Simulation summary

PBEsol predicts that the solute W on the (111) surface of Cu [Fm-3m] (unreconstructed, with the A step (close-packed, with a square microfacet), on the vicinal (557) surface with terraces 12.4 Å wide, one W per 7.6 Å of step, with W as an adatom on the terrace) (remark: converged only to about 0.04 eV) has a WF shift vs. the pristine surface of -0.46 eV.